DFT results

formula; symmetry; functional; formation energy [eV per atom]
tetragonal ZnB2O4 (zinc metaborate); I-42d; r2SCAN meta-GGA; -2.3
orthorhombic Re3CoB3; Cmcm; r2SCAN meta-GGA; -0.2
trigonal LiNbF6 (lithium hexafluoroniobate); P-31c; optB86b-vdW; -3.2
rhombohedral Al3VO6; R-3; r2SCAN+U; -3.1